Computed values

Task: estimate the HSE06+D3(BJ) result for PNO2F6 (C2/m).
Answer: computed direct band gap 5.981 eV

Q: What does DD-r2SCANH give for K$_2$BeGeTe$_4$ (I$\bar{4}$) (biaxial ε$_∥$ = +3%, (001) plane)?
A: The computed direct band gap is 2.309 eV.